Calculated properties

crystal, symmetry, system, theory, result, observed
Fe4AlSi3, P4/mmm, spin-orbit: if heavy, "phonons alone in r²SCAN, at 300 K", "ρph(300 K) 5.65 micro-ohm cm; electron MFP at 300 K (r²SCAN, incl. SOC correction if any) 31.9 nm", -
Sc2MgZrB4N2, R-3m, spin-orbit: if heavy, "phonons alone in r²SCAN, at 300 K", "ρph(300 K) 12.34 micro-ohm cm; electron MFP at 300 K (r²SCAN, incl. SOC correction if any) 31.2 nm", -
rock-salt HfC, Fm-3m, spin-orbit: if heavy, "the Boltzmann equation for a metal (on r²SCAN's electron-phonon coupling, with PBEsol's spin-orbit correction)", "ρph(300 K) 14.88 micro-ohm cm; ρph(300 K) along the best-conducting direction (r2SCAN, SOC-corrected where applicable) 14.88 micro-ohm cm; r2SCAN electrical resistivity anisotropy ratio (max/min, including any SOC correction) 1.00; electron MFP at 300 K (r²SCAN, incl. SOC correction if any) 25.3 nm; τ_Drude (300 K, r2SCAN, SOC-corrected where applicable) 28.8 fs", resistivity 45 μΩ cm (rock salt)
Sc2ZnB6, Pmma, spin-orbit: if heavy, "phonons alone in r²SCAN, at 300 K", "ρph(300 K) 13.57 micro-ohm cm; electron MFP at 300 K (r²SCAN, incl. SOC correction if any) 13.6 nm", -
Ta2B, I4/m, spin-orbit: if heavy, "the Boltzmann equation for a metal (on r²SCAN's electron-phonon coupling, with PBEsol's spin-orbit correction)", "ρph(300 K) 21.40 micro-ohm cm; ρph(300 K) along the best-conducting direction (r2SCAN, SOC-corrected where applicable) 14.54 micro-ohm cm; r2SCAN electrical resistivity anisotropy ratio (max/min, including any SOC correction) 1.93; electron MFP at 300 K (r²SCAN, incl. SOC correction if any) 7.2 nm; τ_Drude (300 K, r2SCAN, SOC-corrected where applicable) 13.1 fs; ρ(300 K) for 8 nm × 8 nm wire (r2SCAN, SOC-corrected where applicable) 21.1 micro-ohm cm", -
Y2BeSi3, P6/mmm, spin-orbit: if heavy, "phonons alone in r²SCAN, at 300 K", "ρph(300 K) 23.72 micro-ohm cm; electron MFP at 300 K (r²SCAN, incl. SOC correction if any) 11.2 nm", -
LaThSbTe, R3m, spin-orbit: if heavy, "the Boltzmann equation for a metal (on r²SCAN's electron-phonon coupling, with PBEsol's spin-orbit correction)", "ρph(300 K) 33.44 micro-ohm cm; ρph(300 K) along the best-conducting direction (r2SCAN, SOC-corrected where applicable) 33.10 micro-ohm cm; r2SCAN electrical resistivity anisotropy ratio (max/min, including any SOC correction) 1.03; electron MFP at 300 K (r²SCAN, incl. SOC correction if any) 5.3 nm; τ_Drude (300 K, r2SCAN, SOC-corrected where applicable) 8.4 fs; ρ(300 K) for 8 nm × 8 nm wire (r2SCAN, SOC-corrected where applicable) 54.2 micro-ohm cm", -
Al2B3, R-3m, spin-orbit: if heavy, "phonons alone in r²SCAN, at 300 K", "ρph(300 K) 5.88 micro-ohm cm; electron MFP at 300 K (r²SCAN, incl. SOC correction if any) 18.4 nm", -